[PBE] Dy5Ni2Sb (I4/mcm, No. 140): cell parameter a = 7.642 angstrom, lattice parameter c = 13.29 angstrom
[PBE] Sc4In3N7 (C2/m, No. 12), uniaxially strained by +1% along [010]: cell parameter a = 10.27 angstrom, cell length b = 4.644 angstrom, lattice parameter c = 7.250 angstrom, ρ_calc = 6.045 g/cm^3, ⟨dNN⟩ = 2.246 angstrom, smallest first-neighbour distance of nitrogen = 2.201 angstrom
[PBE] LaScSi2O7 (C2, No. 5), -3% (001) biaxial strain: cell parameter a = 6.763 angstrom, cell length b = 8.627 angstrom, lattice parameter c = 4.861 angstrom, ρ_calc = 4.180 g/cm^3, ⟨dNN⟩ = 1.738 angstrom, smallest first-neighbour distance of scandium = 2.051 angstrom
[PBE] Mn4FeGe3 (P-31m, No. 162): cell parameter a = 7.137 angstrom, lattice parameter c = 4.917 angstrom
[rev-vdW-DF2] WMoS2Te2 (P3m1, No. 156), at 4 GPa: cell parameter a = 3.304 angstrom, lattice parameter c = 12.72 angstrom, ρ_calc = 8.275 g/cm^3, ⟨dNN⟩ = 2.516 angstrom, smallest first-neighbour distance of tungsten = 2.423 angstrom, maximum first-shell bond length around tungsten = 2.710 angstrom
[PBEsol] Pb2HfTiO6 (P4/mmm, No. 123): cell parameter a = 4.035 angstrom, lattice parameter c = 7.985 angstrom, ρ_calc = 9.410 g/cm^3, ⟨dNN⟩ = 2.137 angstrom
[r2SCAN] CdZnO2 (P3m1): cell parameter a = 3.395 angstrom, lattice parameter c = 22.55 angstrom, ρ_calc = 6.193 g/cm^3, ⟨dNN⟩ = 2.043 angstrom, smallest first-neighbour distance of oxygen = 1.942 angstrom, maximum first-shell bond length around oxygen = 2.213 angstrom
[PBE+D3(BJ)] Sn5S7Se3 (P3m1, No. 156), P3m1 atomic arrangement with 30% mixed pairs: cell parameter a = 3.716 angstrom, lattice parameter c = 29.26 angstrom, ρ_calc = 5.007 g/cm^3, ⟨dNN⟩ = 2.615 angstrom
[PBEsol] Sr2TiMoO6 (P4/mmm, No. 123): cell parameter a = 3.909 angstrom, lattice parameter c = 7.913 angstrom, ρ_calc = 5.699 g/cm^3, ⟨dNN⟩ = 2.106 angstrom
[PBEsol] In2Ga2AlAs5 (R3m), +2% biaxial strain in the (0001) plane: cell parameter a = 4.210 angstrom, lattice parameter c = 50.17 angstrom, ρ_calc = 4.987 g/cm^3, ⟨dNN⟩ = 2.512 angstrom, smallest first-neighbour distance of arsenic = 2.449 angstrom, maximum first-shell bond length around arsenic = 2.637 angstrom
[PBE] Pt10In2CS (Pmmm, No. 47): cell parameter a = 4.147 angstrom, cell length b = 7.059 angstrom, lattice parameter c = 7.540 angstrom, ρ_calc = 16.73 g/cm^3, ⟨dNN⟩ = 2.497 angstrom, smallest first-neighbour distance of indium = 2.785 angstrom
[PBEsol] NaGdSSe (R3m, No. 160), -1.5% (0001) biaxial strain: cell parameter a = 3.994 angstrom, lattice parameter c = 20.43 angstrom, ρ_calc = 5.141 g/cm^3, ⟨dNN⟩ = 2.813 angstrom, smallest first-neighbour distance of sodium = 2.921 angstrom, maximum first-shell bond length around sodium = 2.965 angstrom